{"formula": "Cl adatom on Fe(100)", "xc": "RPBE", "shortest distance to an Fe atom at the transition state of the lowest-barrier hop [Å]": 2.46, "perpendicular height at the transition state for the most favourable hop, referenced to the clean surface's highest atom [Å]": 1.99, "q_Bader at the saddle point of the easiest hop [e]": -0.66, "adatom spin moment magnitude (Hirshfeld) at the lowest-barrier hopping saddle point [Bohr magnetons]": 0.15}